Formula  Symmetry  System  Functional  Atomic volume [Å³ per atom]
Ba2CaMgCd2Bi2As2  Cm, #8  -  PBEsol  29.6
KLaSn2O6  P4/mmm, #123  +1.2% [100] uniaxial strain  SCAN  13.4